Computed values

Compound & Symmetry & System & Functional & Remark & Result \\
\hline
zircon-type ScAsO$_4$ & - & p-type conduction & HSE06+SOC & - & thermopower at 600 K for a doping level of 1e+18 cm⁻³ 808 μV K⁻¹; thermopower at 600 K for a doping level of 1e+19 cm⁻³ 610 μV K⁻¹; thermopower at 600 K for a doping level of 1e+20 cm⁻³ 413 μV K⁻¹; thermopower at 600 K for a doping level of 1e+21 cm⁻³ 224 μV K⁻¹ \\
Sr2NH & R-3m & electrons & HSE06+SOC & - & thermopower at 600 K for a doping level of 1e+18 cm⁻³ -640 μV K⁻¹; thermopower at 600 K for a doping level of 1e+19 cm⁻³ -442 μV K⁻¹; thermopower at 600 K for a doping level of 1e+20 cm⁻³ -250 μV K⁻¹; thermopower at 600 K for a doping level of 1e+21 cm⁻³ -97 μV K⁻¹ \\
CdZnS2 & I-42d & holes & HSE06+SOC & - & thermopower at 600 K for a doping level of 1e+18 cm⁻³ 678 μV K⁻¹; thermopower at 600 K for a doping level of 1e+19 cm⁻³ 480 μV K⁻¹; thermopower at 600 K for a doping level of 1e+20 cm⁻³ 288 μV K⁻¹; thermopower at 600 K for a doping level of 1e+21 cm⁻³ 121 μV K⁻¹ \\
MgB$_2$C$_2$ & Cmce, #64 & conduction electrons & r²SCAN+SOC & The undoped crystal's own electrons and holes change the coefficient by 10 μV/K or more up to 10¹⁸ per cm³ at 900 K, and the second set's often at heavier doping and lower temperature too. Those values hang on the gap, and on giving electrons and holes the same relaxation time. r2SCAN usually makes a gap too narrow. HSE06 gives these bands a gap of 1.85 eV & thermopower at 600 K for a doping level of 1e+18 cm⁻³ -664 μV K⁻¹; thermopower at 600 K for a doping level of 1e+19 cm⁻³ -467 μV K⁻¹; thermopower at 600 K for a doping level of 1e+20 cm⁻³ -277 μV K⁻¹; thermopower at 600 K for a doping level of 1e+21 cm⁻³ -129 μV K⁻¹ \\
α-cristobalite GeO2 & P41212 & holes & r²SCAN+SOC & - & thermopower at 600 K for a doping level of 1e+18 cm⁻³ 788 μV K⁻¹; thermopower at 600 K for a doping level of 1e+19 cm⁻³ 590 μV K⁻¹; thermopower at 600 K for a doping level of 1e+20 cm⁻³ 394 μV K⁻¹; thermopower at 600 K for a doping level of 1e+21 cm⁻³ 217 μV K⁻¹ \\
Ba3Ge2N2 & P21/m & electrons & r²SCAN+SOC & The undoped crystal's own electrons and holes change the coefficient by 10 μV/K or more up to 10²¹ per cm³ at 300 K, up to 10²¹ at 600 K and up to 10²¹ at 900 K, and the second set's often at heavier doping and lower temperature too. Those values hang on the overlap, and on giving electrons and holes the same relaxation time. r2SCAN can close a real gap. HSE06 gives these bands no gap & thermopower at 600 K for a doping level of 1e+18 cm⁻³ -14 μV K⁻¹; thermopower at 600 K for a doping level of 1e+19 cm⁻³ -14 μV K⁻¹; thermopower at 600 K for a doping level of 1e+20 cm⁻³ -13 μV K⁻¹; thermopower at 600 K for a doping level of 1e+21 cm⁻³ -8 μV K⁻¹ \\
lithium tin fluoride (Li$_2$SnF$_6$) & P4$_2$/mnm, #136 & conduction electrons & HSE06+SOC & - & thermopower at 600 K for a doping level of 1e+18 cm⁻³ -551 μV K⁻¹; thermopower at 600 K for a doping level of 1e+19 cm⁻³ -354 μV K⁻¹; thermopower at 600 K for a doping level of 1e+20 cm⁻³ -169 μV K⁻¹; thermopower at 600 K for a doping level of 1e+21 cm⁻³ -44 μV K⁻¹ \\
wurtzite BeO & P63mc & holes & HSE06+SOC & - & thermopower at 600 K for a doping level of 1e+18 cm⁻³ 750 μV K⁻¹; thermopower at 600 K for a doping level of 1e+19 cm⁻³ 552 μV K⁻¹; thermopower at 600 K for a doping level of 1e+20 cm⁻³ 357 μV K⁻¹; thermopower at 600 K for a doping level of 1e+21 cm⁻³ 180 μV K⁻¹ \\
K2Pb(OH)6 & R-3 & electrons & HSE06+SOC & - & thermopower at 600 K for a doping level of 1e+18 cm⁻³ -493 μV K⁻¹; thermopower at 600 K for a doping level of 1e+19 cm⁻³ -298 μV K⁻¹; thermopower at 600 K for a doping level of 1e+20 cm⁻³ -124 μV K⁻¹ \\
tetragonal TlSe & I4/mcm & holes & HSE06+SOC & - & thermopower at 600 K for a doping level of 1e+18 cm⁻³ 267 μV K⁻¹; thermopower at 600 K for a doping level of 1e+19 cm⁻³ 278 μV K⁻¹; thermopower at 600 K for a doping level of 1e+20 cm⁻³ 112 μV K⁻¹ \\
barium titanium oxide (BaTi$_2$O$_5$) & Pnma, #62 & p-type conduction & HSE06+SOC & The holes are so heavy that they may hop rather than move in bands, which the calculation assumes & thermopower at 600 K for a doping level of 1e+18 cm⁻³ 808 μV K⁻¹; thermopower at 600 K for a doping level of 1e+19 cm⁻³ 610 μV K⁻¹; thermopower at 600 K for a doping level of 1e+20 cm⁻³ 411 μV K⁻¹; thermopower at 600 K for a doping level of 1e+21 cm⁻³ 210 μV K⁻¹ \\
strontium oxide (SrO$_3$) & Aea2, #41 & p-type conduction & r²SCAN+SOC & - & thermopower at 600 K for a doping level of 1e+18 cm⁻³ 686 μV K⁻¹; thermopower at 600 K for a doping level of 1e+19 cm⁻³ 488 μV K⁻¹; thermopower at 600 K for a doping level of 1e+20 cm⁻³ 293 μV K⁻¹; thermopower at 600 K for a doping level of 1e+21 cm⁻³ 122 μV K⁻¹ \\
magnesium mercury telluride (MgHg$_4$Te$_5$) & I$\bar{4}$m2, #119 & p-type conduction & HSE06+SOC & - & thermopower at 600 K for a doping level of 1e+18 cm⁻³ -26 μV K⁻¹; thermopower at 600 K for a doping level of 1e+19 cm⁻³ 312 μV K⁻¹; thermopower at 600 K for a doping level of 1e+20 cm⁻³ 157 μV K⁻¹; thermopower at 600 K for a doping level of 1e+21 cm⁻³ 50 μV K⁻¹ \\
scandium platinum phosphide (ScPtP) & Pnma, #62 & p-type conduction & r²SCAN+SOC & The undoped crystal's own electrons and holes change the coefficient by 10 μV/K or more up to 10²⁰ per cm³ at 300 K, up to 10²¹ at 600 K and up to 10²¹ at 900 K, and the second set's often at heavier doping and lower temperature too. Those values, of which some even have their sign reversed, hang on the overlap, and on giving electrons and holes the same relaxation time. r2SCAN can close a real gap. HSE06 gives these bands no gap & thermopower at 600 K for a doping level of 1e+18 cm⁻³ -10 μV K⁻¹; thermopower at 600 K for a doping level of 1e+19 cm⁻³ -9 μV K⁻¹; thermopower at 600 K for a doping level of 1e+20 cm⁻³ 3 μV K⁻¹; thermopower at 600 K for a doping level of 1e+21 cm⁻³ 54 μV K⁻¹ \\
SrPO$_3$F & P2$_1$/c, #14 & conduction electrons & r²SCAN+SOC & - & thermopower at 600 K for a doping level of 1e+18 cm⁻³ -492 μV K⁻¹; thermopower at 600 K for a doping level of 1e+19 cm⁻³ -296 μV K⁻¹; thermopower at 600 K for a doping level of 1e+20 cm⁻³ -122 μV K⁻¹ \\
Bi$_2$O$_2$(SeO$_4$) & Ccce, #68 & p-type conduction & r²SCAN+SOC & - & thermopower at 600 K for a doping level of 1e+18 cm⁻³ 746 μV K⁻¹; thermopower at 600 K for a doping level of 1e+19 cm⁻³ 547 μV K⁻¹; thermopower at 600 K for a doping level of 1e+20 cm⁻³ 349 μV K⁻¹; thermopower at 600 K for a doping level of 1e+21 cm⁻³ 156 μV K⁻¹ \\